Calculated properties

1. Σ37 (43-70) twin boundary in WC-type TaN: LAK + Landauer transport (remark: the same calculation in r2SCAN missed its lab check on pure metals' clean boundaries; sensitive to the cell, as the crystal has few channels) specific resistance 835 fΩ m², mean electron reflection probability 96.0 %, Landauer conductance per area 0.001151 ×10¹⁵ S/m²